{"formula": "amorphous InGaZnO4", "case": "In atom (bonded to 5 O; 3.68 Å from the defect) at an O vacancy holding one H (charge -1; as H on metal; the missing O was bonded to 3 In and 1 Ga; nearest metals In at 1.6 Å, In at 1.8 Å, In at 2.2 Å, Zn at 3.5 Å and Ga at 3.6 Å)", "xc": "r2SCAN", "remark": "such values missed their lab check, which had only other elements; a learned potential made the glass; metals trap two of the electrons, and in HSE06 such forms are almost never as stable as charge +1", "C_Q (e²qQ/h) of ¹¹⁵In [MHz]": -122, "quadrupole asymmetry parameter η": 0.68}